| compound | space group | system | functional | aluminum-27 nuclear quadrupole coupling eQV_zz/h [MHz] | net unpaired spin inside the atomic Voronoi polyhedron [electrons] |
|---|---|---|---|---|---|
| wurtzite AlN | - | V_N-Ca_Al pair, charge +1, spin 1/2, about Cs symmetry, nucleus: Al with 4 N at 1.85 to 1.91 Å, 2.94 Å from the atom with the most spin, mean of 2 alike | PBEsol on HSE06 geometries | -3.84 | 0.004 |
| alpha-Al2O3 | R-3c | N_O-Mg_Al pair, charge -1, spin 1/2, about C1 symmetry, nucleus: Al with 1 N at 1.88 Å and 5 O at 1.88 to 1.97 Å, 1.88 Å from the atom with the most spin | r2SCAN on HSE06 geometries | -5.82 | 0.001 |